When an O atom (of a hydroxyl; neighbours Zn at 2.02 Å (which has 4 O), Zn at 2.11 Å (5 O), Zn at 2.12 Å (4 O); H at 0.968 Å; 0.97 Å from the defect) at interstitial H (charge +1; as a hydroxyl; nearest metals Zn at 2.3 Å, Zn at 2.4 Å, Zn at 2.5 Å, Zn at 2.7 Å and Zn at 2.7 Å) in amorphous ternary oxide containing gallium and zinc in a mole ratio of 1 to 5 is calculated with LAK on r²SCAN geometries (remark: such values missed their lab check; a learned potential made the glass; includes a lasting rearrangement of the glass), the electric quadrupole coupling constant C_Q of the O-17 nucleus is -6.70 MHz and the quadrupolar asymmetry is 0.50. We ran HSE06 on r²SCAN geometries on an O atom (neighbours Ga at 1.80 Å (which has 4 O), Ga at 1.82 Å (3 O), In at 2.16 Å (6 O); 2.61 Å from the defect) at an O vacancy holding one H (charge +1; as H on metal; the missing O was bonded to 1 In and 2 Ga; nearest metals Ga at 1.9 Å, Ga at 1.9 Å, In at 2.7 Å, Zn at 3.4 Å and In at 3.5 Å) in amorphous 1:3:2 indium-gallium-zinc oxide (remark: such values missed their lab check; a learned potential made the glass) and found that its electric quadrupole coupling constant C_Q of the O-17 nucleus is 5.03 MHz and its quadrupolar asymmetry is 0.53. When an O atom (bonded to 3 In and 1 Ga at 1.89 to 2.45 Å) in amorphous 2:1:1 indium-gallium-zinc oxide (defect-free, quenched sample 6) is calculated with r²SCAN with semicore states (remark: such values missed their lab check; a learned potential made the glass), the electric quadrupole coupling constant C_Q of the O-17 nucleus is 2.66 MHz. When an O atom (bonded to 1 In, 2 Ga and 1 Zn at 1.86 to 2.37 Å) in amorphous InGaZnO4 (defect-free, quenched sample 4) is calculated with HSE06 on r²SCAN geometries (remark: such values missed their lab check; a learned potential made the glass; the sign means little, as η is near 1), the electric quadrupole coupling constant C_Q of the O-17 nucleus is 3.10 MHz. We ran HSE06 on r²SCAN geometries on an O atom (bonded to 1 In and 3 Zn; 3.84 Å from the defect) at interstitial H (charge -1; as a hydroxyl; nearest metals Zn at 2.3 Å, Zn at 2.5 Å, In at 2.5 Å, In at 2.8 Å and Ga at 3.0 Å) in amorphous 3:1:1 indium-gallium-zinc oxide (remark: such values missed their lab check; a learned potential made the glass; metals trap two of the electrons, and in HSE06 such forms are almost never as stable as charge +1; includes a lasting rearrangement of the glass) and found that its electric quadrupole coupling constant C_Q of the O-17 nucleus is 3.36 MHz. When an O atom (bonded to 3 In; 3.51 Å from the defect) at an O vacancy holding one H (charge -1; as H on metal; the missing O was bonded to 3 In; nearest metals In at 2.1 Å, In at 2.4 Å, In at 2.5 Å, In at 3.2 Å and In at 3.6 Å) in amorphous-phase In₂O₃ is calculated with r2SCAN (remark: such values missed their lab check; a learned potential made the glass; it may ionize in a larger cell; metals trap two of the electrons, and in HSE06 such forms are almost never as stable as charge +1; includes a lasting rearrangement of the glass), the electric quadrupole coupling constant C_Q of the O-17 nucleus is 4.61 MHz and the quadrupolar asymmetry is 0.52. We ran LAK on r²SCAN geometries on an O atom (bonded to 3 Ga; 2.02 Å from the defect) at an O vacancy holding one H (charge +1; as H on metal; the missing O was bonded to 3 Ga; nearest metals Ga at 1.7 Å, Ga at 1.9 Å, Ga at 2.1 Å, Ga at 3.3 Å and Ga at 3.4 Å) in amorphous-phase Ga₂O₃ (remark: such values missed their lab check; a learned potential made the glass) and found that its electric quadrupole coupling constant C_Q of the O-17 nucleus is 5.54 MHz. When an O atom (bonded to 2 In and 1 Ga; 3.52 Å from the defect) at interstitial H (charge +1; as a hydroxyl; nearest metals Zn at 2.4 Å, Ga at 2.4 Å, In at 2.4 Å, Ga at 2.8 Å and In at 2.8 Å) in amorphous In-Ga-Zn oxide (In:Ga:Zn = 1:2:1) is calculated with r2SCAN (remark: such values missed their lab check; a learned potential made the glass), the electric quadrupole coupling constant C_Q of the O-17 nucleus is 3.53 MHz and the quadrupolar asymmetry is 0.52. When an O atom (bonded to 3 In; to 3 In and 1 Zn without the defect; 2.66 Å from the defect) at an O vacancy holding one H (charge +1; as H on metal; the missing O was bonded to 2 In and 2 Zn; nearest metals Zn at 1.9 Å, In at 2.1 Å, In at 2.9 Å, Zn at 3.1 Å and Ga at 3.1 Å) in amorphous 3:1:2 indium-gallium-zinc oxide is calculated with HSE06 on r²SCAN geometries (remark: such values missed their lab check; a learned potential made the glass; the sign means little, as η is near 1), the electric quadrupole coupling constant C_Q of the O-17 nucleus is -3.82 MHz. We ran HSE06 on r²SCAN geometries on an O atom (bonded to 4 Zn; 3.80 Å from the defect) at interstitial H (charge -1; as a hydroxyl; nearest metals Zn at 2.4 Å, Ga at 2.5 Å, Zn at 2.5 Å, Zn at 2.5 Å and Ga at 3.0 Å) in amorphous ternary oxide containing gallium and zinc in a mole ratio of 1 to 2 (remark: such values missed their lab check; a learned potential made the glass; metals trap two of the electrons, and in HSE06 such forms are almost never as stable as charge +1) and found that its electric quadrupole coupling constant C_Q of the O-17 nucleus is 1.92 MHz. We ran HSE06 on r²SCAN geometries on an O atom (bonded to 3 In and 1 Ga; 3.36 Å from the defect) at interstitial H (charge +1; as a hydroxyl; nearest metals Zn at 2.4 Å, Zn at 2.4 Å, In at 2.5 Å, Zn at 2.8 Å and In at 2.9 Å) in amorphous 5:1:6 indium-gallium-zinc oxide (remark: such values missed their lab check; a learned potential made the glass) and found that its electric quadrupole coupling constant C_Q of the O-17 nucleus is 2.23 MHz. When an O atom (bonded to 1 In and 3 Zn; 3.49 Å from the defect) at an O vacancy (charge +2; the missing O was bonded to 1 In and 3 Zn; nearest metals Zn at 2.1 Å, In at 2.2 Å, Zn at 2.3 Å, Zn at 2.4 Å and In at 3.4 Å) in amorphous ternary oxide containing indium and zinc in a mole ratio of 1 to 3 is calculated with r2SCAN (remark: such values missed their lab check; a learned potential made the glass; includes a lasting rearrangement of the glass), the electric quadrupole coupling constant C_Q of the O-17 nucleus is 2.56 MHz and the quadrupolar asymmetry is 0.54. We ran r2SCAN on an O atom (bonded to 2 Ga and 1 Zn at 1.85 to 2.00 Å) in amorphous Ga-Zn oxide (Ga:Zn = 5:1) (defect-free, quenched sample 1) (remark: such values missed their lab check; a learned potential made the glass) and found that its electric quadrupole coupling constant C_Q of the O-17 nucleus is 5.28 MHz and its quadrupolar asymmetry is 0.77. We ran r2SCAN on an O atom (bonded to 3 In; to 4 In without the defect; 3.34 Å from the defect) at interstitial H (charge -1; as a hydroxyl; nearest metals In at 2.5 Å, In at 2.7 Å, Ga at 2.8 Å, In at 2.8 Å and In at 2.9 Å) in amorphous 2:2:1 indium-gallium-zinc oxide (remark: such values missed their lab check; a learned potential made the glass; metals trap two of the electrons, and in HSE06 such forms are almost never as stable as charge +1) and found that its electric quadrupole coupling constant C_Q of the O-17 nucleus is 5.07 MHz and its quadrupolar asymmetry is 0.48.